Calculated properties

Q: What does rSCAN give for CuGaTe2 (R-3m)?
A: The density of states within about 0.2 eV of the Fermi level is 0.585 states/eV per atom and the mean Fermi velocity is 6.943 10⁵ m/s.

Task: estimate the LDA result for the (110) face of cobalt ditelluride (CoTe2) (No. 205) (d_slab = 8.9 Å).
Answer: density of states within about 0.2 eV of the Fermi level 0.729 states/eV per atom

Task: estimate the revPBE result for a (001) surface slab of iron monoboride (FeB) (approx. thickness 8 Å, Ni instead of the outermost Fe).
Answer: density of states within about 0.2 eV of the Fermi level 0.651 states/eV per atom, spin polarisation near the Fermi level -31.40 % and largest spin moment on one atom 1.775 μB

Q: What does LDA+SOC give for the (111) face of AuCu3-type ScIn3 (d_slab = 7.7 Å) (remark: doubtful)?
A: The density of states within about 0.2 eV of the Fermi level is 0.695 states/eV per atom.

Q: What does r2SCAN give for the (111) face of palladium (Pd) (No. 225) (d_slab = 18.2 Å)?
A: The density of states within about 0.2 eV of the Fermi level is 2.114 states/eV per atom.

Q: What does r2SCAN give for the (11-20) face of Mg2Sn2As3 (No. 160) (d_slab = 6.1 Å)?
A: The density of states within about 0.2 eV of the Fermi level is 0.247 states/eV per atom.

Task: estimate the r2SCAN result for the (11-20) face of anti-CdCl2-type diyttrium carbide (d_slab = 5.3 Å).
Answer: density of states within about 0.2 eV of the Fermi level 0.930 states/eV per atom

Task: estimate the PBE result for titanium monosulfide (TiS) (No. 194).
Answer: density of states within about 0.2 eV of the Fermi level 0.567 states/eV per atom and mean Fermi velocity 2.823 10⁵ m/s

Q: What does LDA give for the (001) face of β-tin (d_slab = 11.1 Å) (remark: doubtful)?
A: The density of states within about 0.2 eV of the Fermi level is 0.470 states/eV per atom.

Task: estimate the PBEsol result for Ba2Mg (No. 140).
Answer: density of states within about 0.2 eV of the Fermi level 1.507 states/eV per atom, shear modulus (Hill average) 9.81 GPa, Young's modulus (Hill average) 24.81 GPa, elastic constant C11 29.09 GPa, elastic constant C12 15.08 GPa and elastic constant C13 11.13 GPa

Q: What does PBEsol give for the (001) face of rocksalt hafnium nitride (No. 225) (d_slab = 11.2 Å)?
A: The density of states within about 0.2 eV of the Fermi level is 0.313 states/eV per atom.

Q: What does optB88-vdW give for orthorhombic platinum silicide?
A: The density of states within about 0.2 eV of the Fermi level is 0.234 states/eV per atom.

Q: What does PBEsol give for the (100) face of TaSiAs (No. 129) (d_slab = 5.2 Å)?
A: The density of states within about 0.2 eV of the Fermi level is 0.814 states/eV per atom.

Task: estimate the RPBE result for C49 titanium disilicide (No. 63).
Answer: density of states within about 0.2 eV of the Fermi level 0.272 states/eV per atom

Q: What does LDA give for the (001) face of δ′-dititanium nitride (d_slab = 4.4 Å)?
A: The density of states within about 0.2 eV of the Fermi level is 0.576 states/eV per atom.

Q: What does PBEsol give for the (11-20) surface of NiPt (R-3m) (5.4 Å film)?
A: The density of states within about 0.2 eV of the Fermi level is 1.829 states/eV per atom, the spin polarisation near the Fermi level is -68.23 % and the largest spin moment on one atom is 0.904 μB.

Task: estimate the PBEsol result for the (100) face of Ti3Ta2NbC6 (No. 12) (d_slab = 14.0 Å).
Answer: density of states within about 0.2 eV of the Fermi level 0.370 states/eV per atom

Q: What does PBEsol give for the (110) surface of TaMo (Pm-3m) (13.6 Å film)?
A: The density of states within about 0.2 eV of the Fermi level is 0.787 states/eV per atom.

Q: What does r2SCAN give for the (11-20) face of CoPdNi (No. 156) (d_slab = 7.8 Å)?
A: The density of states within about 0.2 eV of the Fermi level is 0.807 states/eV per atom, the spin polarisation near the Fermi level is -66.93 % and the largest spin moment on one atom is 2.168 μB.

Task: estimate the PBE result for Fe3Co2 (No. 166).
Answer: density of states within about 0.2 eV of the Fermi level 0.753 states/eV per atom, spin polarisation near the Fermi level -57.53 % and largest spin moment on one atom 2.631 μB

Q: What does r2SCAN give for the (111) surface of alpha-AuTi3 (Pm-3m) (13.9 Å film)?
A: The density of states within about 0.2 eV of the Fermi level is 1.459 states/eV per atom.

Q: What does PBEsol give for Ti3NbCN3 (No. 8)?
A: The density of states within about 0.2 eV of the Fermi level is 0.377 states/eV per atom, the shear modulus (Hill average) is 196.0 GPa and the Young's modulus (Hill average) is 482.4 GPa.

Q: What does LDA give for an isolated sheet of CuSnO2 (No. 99) (2-layer stack) (remark: doubtful)?
A: The density of states within about 0.2 eV of the Fermi level is 0.398 states/eV per atom.

Q: What does PBEsol give for the (11-20) face of Nb2CN (No. 156) (d_slab = 6.5 Å)?
A: The density of states within about 0.2 eV of the Fermi level is 0.541 states/eV per atom.